DFT results

Within rev-vdW-DF2, the band of the Si-O stretch of OH bonded to Si (mixed with the bend of OH bonded to Si; motion of the slab's own bonds; 5 modes per cell) at the reacting site before the step O-SiMe3* + SiCl4 → O-SiCl3* + SiMe3Cl (earlier: SiMe3(NMe2) binds at O-H and loses NMe2 as HNMe2) on α-cristobalite SiO$_2$(101) slab bearing 4.9 single silanols (≡Si-OH) per square nanometer of surface (1.6 nm² cell) (remark: not checked against measurements) is found to have an infrared intensity (per cell, field normal to the surface) of 360 km/mol.